Computed values

With HSE06 hybrid DFT, we obtain for rhombohedral TaO (R-3m) (pressurized to 16 GPa) a softest optical mode frequency at q = 0 (negative if unstable) of 256.5 cm⁻¹. With HSE06 hybrid DFT, we obtain for tetragonal ZrPdAg2 (I4/mmm) (remark: without LO-TO splitting) a maximum zone-center phonon frequency (no LO-TO splitting) of 191 cm⁻¹.